Crystal, Space group, Theory, Enthalpy of formation [eV/atom]
TlCdB₅O₁₀, "P2₁/c, no. 14", r2SCAN, -2.18